We ran PBEsol+SOC on Co3FeSc4 in P4/mmm (remark: doubtful) and found that its N(E) within ~0.2 eV of EF is 0.661 states/eV per atom.
When GaAlS2Te in Pmm2 ([100]–[001] shear strain: +4.5%) is calculated with SCAN0, the calculated band-gap energy is 4.06 eV.
When PdSn6Se2 in P-62m is calculated with HSEsol, the calculated band-gap energy is 0.00 eV.
When fluorite-type cobalt disilicide is calculated with SevenNet-0 (machine-learned potential), the bulk modulus B is 152 GPa. Experimentally, CoSi2 (Fm-3m) has a bulk modulus of 158 GPa (298 K, 660 Å film on Si(100), from fitted C11 and C12, Brillouin scattering).
We ran HSE06+D3(BJ) on C14H14N4O6 in P-1 (remark: doubtful: the cell isn't fully relaxed) and found that its CBM effective mass is 4.47 m₀.
When ZrWMo2S8 in P-6m2 is calculated with rev-vdW-DF2, the average volume per atom is 18.8 Å³/atom.
When BaFeMnP2 in I-4m2 is calculated with optB88-vdW, the calculated band-gap energy is 0.00 eV.
When Sn2HfLa2 in Immm is calculated with r2SCAN, the N(E) within ~0.2 eV of EF is 0.728 states/eV per atom, the Hill-averaged shear modulus GH is 39.95 GPa, the VRH Young's modulus is 99.93 GPa, the νH is 0.251, the longitudinal sound velocity vl (polycrystalline) is 3.970 km/s and the polycrystalline transverse sound velocity is 2.290 km/s.
When Ba2GeSe4 in P21/m (+1% (100) biaxial strain) is calculated with r2SCAN, the maximum distance from Ge to its first-shell neighbors is 2.365 angstrom and the strain perpendicular to the (100) plane is -1.170 %.
When Ag3In2 in P-3m1 is calculated with r2SCAN, the mass density is 8.697 g cm⁻³, the average nearest-neighbor distance ⟨dNN⟩ is 2.815 angstrom, the a is 4.643 angstrom, the c lattice constant is 5.659 angstrom and the average distance from the Ag site to the atoms in its nearest-neighbour shell is 2.913 angstrom.
We ran HSE06 on TiGeO4 in I-4m2 and found that its bulk modulus B is 211 GPa.
When C6H4BClF3NO2 in C2/c is calculated with r2SCAN+D3(BJ), the calculated band-gap energy is 4.15 eV.